DFT results

1. AgAl (R-3m), (11-20) surface, film 5.9 angstroms in thickness: EAM (force field) surface energy per unit area 1.12 J/m²